Calculated properties

formula & case & functional & remark & binding energy Eb of the ruthenium 3d5/2 level with respect to the Fermi energy after calibration to one experimental line [eV] & ΔBE(Ru 3d5/2) vs. the substrate peak [eV] & Ru 3d5/2 initial-state shift vs. the substrate line [eV] & screening component of the substrate-referenced ruthenium 3d5/2 binding-energy shift [eV] \\
\hline
Ru(0001) with 1 ML of H in fcc sites & surface Ru atom (bonded to 2 H and 9 Ru; level with the adsorbate-free surface's top heavy atom; one of 3 alike) beside reacted ZrCp(NMe2)3 (turned into C11H24N3Zr (with H from the slab, with no bond to the surface)), at a coverage of 0.99/nm² & r²SCAN ΔSCF on r²SCAN+rVV10 geometries & its lab check passed, but had no case like this; other products may be lower & 279.72 & -0.28 & -0.22 & -0.06 \\